HISS run on near-interface O vacancy with added NH, for a-SiO₂ on a-InGaZnO₄, 0.3 Å into the a-SiO₂ from interface 1 (remark: one site in one model; a nearby site is lower; a lower state of another sort isn't counted; the passivant doesn't stay bonded at the defect; includes a wider rearrangement of the stack; not checked against measurements) finished: E_bind (>0 = bound) relative to free NH•, charge +2 before and after = 3.97 eV, Eb(NH) (free-radical reference, EF at mid-gap of a-InGaZnO₄, positive if bound) = 3.97 eV